First-principles data

PBE+D3(BJ) predicts that WMoS$_{4}$ (space group R3m, #160) has a unit cell dimension a of 3.155 Å, a lattice parameter c of 36.07 Å, a theoretical density of 6.539 g cm⁻³ and a mean nearest-neighbour (NN) spacing of 2.403 Å.

r2SCAN meta-GGA gives Cd4SSeTe2 (space group #156) a unit cell dimension a of 4.447 Å, a lattice parameter c of 14.51 Å, a theoretical density of 5.450 g cm⁻³, a mean nearest-neighbour (NN) spacing of 2.679 Å, a shortest Se–neighbor distance in the first coordination shell of 2.658 Å and a distance from selenium to the furthest atom in its first coordination sphere of 2.691 Å.

PBE+D3 predicts that bromine trifluoride (space group Cmc2$_{1}$, #36) (+1% biaxial strain in the (001) plane, other dimensions held) has a computed minimum direct energy gap of 2.311 eV.

DFT-LDA predicts that ZrNb2MoN4 (space group P-3m1) (remark: doubtful: it includes the strain energy of another functional's geometry) has a formation energy per atom of -1.54 eV per atom.

PET-MAD-S 1.6 (machine-learned potential) gives YInSc4Al2N8 (space group Cm) a lowest zone-centre optic mode frequency (negative when imaginary) of 109.4 cm-1.

DFT (PBEsol) gives a freestanding sheet of Zr$_{4}$S$_{5}$Se$_{3}$ a valence band maximum below the vacuum level of 5.92 eV.

MACE-MPA-0 (machine-learned potential) predicts that Ti$_{3}$IrSi$_{4}$ (space group Pm, #6) has a volume per atom of 14.3 Å3/atom.

DFT (PBE) gives Ni$_{4}$TiGeO$_{8}$ (space group F-43m, #216) (+1.5% biaxial strain in the (111) plane) a largest atomic spin magnetic moment of 1.584 Bohr magnetons.

DFT (PBEsol) predicts that HfPtAl$_{2}$ (space group Pmc2$_{1}$, #26) has a theoretical density of 10.73 g cm⁻³, a mean nearest-neighbour (NN) spacing of 2.702 Å, a unit cell dimension a of 4.461 Å, a cell length b of 5.875 Å, a lattice parameter c of 5.050 Å and an avg. NN distance at the Hf site (12 neighbors) of 2.897 Å.

In experiments on Al (Fm-3m) at ambient pressure, the band gap is 0 eV (a metal, no gap). DFT-LDA predicts that aluminum (space group Fm-3m, #225) (at 8 GPa) has a computed VBM–CBM gap of 0.00 eV.

r2SCAN meta-GGA gives W$_{3}$HfSi$_{5}$ (space group Cm, #8) a volume per atom of 14.8 Å3/atom.

CHGNet 0.3.0 (machine-learned potential) predicts that Hg$_{4}$S$_{2}$TeSe (space group P-4m2, #115) (+3.6% biaxial strain in the (110) plane) has a volume per atom of 30.2 Å3/atom.